compound & space group & system & method & remark & result & expt. \\
\hline
RuNiSi$_4$(100) slab & C2/m, #12 & 18.6 Å thick film & PBEsol & - & surface formation energy 1.42 J/m^2 & - \\
MgZnO$_2$ & R$\bar{3}$m, #166 & neutral fluorine in an interstitial position, 28-atom supercell, elemental reference states & PBEsol & - & energy of formation 1.82 eV & - \\
Hf$_2$W$_2$C$_3$ & R$\bar{3}$m, #166 & neutral vacancy on the hafnium sublattice, 28-atom host supercell & PBE & - & average outward relaxation of the first-neighbor shell around the defect -0.056 angstrom; maximum change in position of a host atom 0.189 angstrom & - \\
GeSb$_2$Se$_2$Te$_2$ & - & phosphorus on the tellurium site (3-fold site) in a sheet, 1/8 substitution & PBE & doubtful: the moment doesn't fit the electron count, so bands are partly filled on this k-mesh & total spin magnetic moment of the cell 0.778 Bohr magnetons; largest atomic spin magnetic moment 0.081 Bohr magnetons & - \\
graphite (carbon) & P6$_3$/mmc, #194 & sheet, 2 layers thick & rev-vdW-DF2 & - & lowest optical-branch frequency at the BZ center (negative for an imaginary mode) 33.20 cm^-1 & - \\
SnGe$_6$C & P3m1, #156 & neutral vacancy on the tin sublattice, 32-atom supercell, elemental reference states & SCAN & doubtful: it includes the strain energy of another functional's geometry & energy of formation 3.44 eV & - \\
Pt$_{10}$Tl$_2$AsP & Pmmm, #47 & neutral phosphorus-on-platinum antisite defect (site 4 of 5), 28-atom host supercell & PBEsol & - & maximum change in position of a host atom 0.223 angstrom & - \\
TiMoN$_2$ & P$\bar{3}$m1, #164 & - & PBE & doubtful & D(E) averaged from about 0.2 eV below to about 0.2 eV above E$_F$ 0.274 states/eV per atom & - \\
Sn$_2$S$_3$Se & C2/m, #12 & arsenic on the sulfur site (site 2 of 3), dopant: As, 16.7% & PBE+D3(BJ) & - & length of lattice vector a 24.79 angstrom; b lattice parameter 3.691 angstrom; lattice parameter c 6.385 angstrom; average of the 3 shortest interatomic distances from the doping site 2.754 angstrom; ΔV/V (per-atom volumes) 0.934 % & - \\
In2SeS & Pmn21 & (100) surface, 8.2 Å film & PBE & - & electron affinity 4.37 eV & - \\
Y3Ni2PdAl3 & P-6 & - & revPBE & doubtful: it includes the strain energy of another functional's geometry & formation energy per atom -0.69 eV per atom & - \\
Ta2NbN3 & P-6 & - & PBEsol & - & length of lattice vector a 5.184 angstrom; lattice parameter c 2.895 angstrom & - \\
GaInAsSb & P3m1 & (11-20) surface, 8.7 Å film & PBE & - & surface formation energy 0.36 J/m^2 & - \\
inverse spinel magnesium orthostannate & Imma, #74 & - & PBE & - & theoretical widest gap in the density of states around E$_F$ 2.581 eV; theoretical energy separation between the highest filled and lowest empty states 2.581 eV & - \\
bcc elemental iron & - & - & PBE & - & magnetization M 2.13 μB per atom & saturation moment per atom = 2.2 μB (bcc, 0 K) \\
BaSrNF(11$\bar{2}$0) slab & R3m, #160 & 7.7 Å thick film & PBEsol & - & average nearest-neighbour interatomic distance 2.425 angstrom; film thickness measured between the outermost atomic centers 6.085 angstrom; minimum atomic pair distance r$_{min}$ 2.377 angstrom & - \\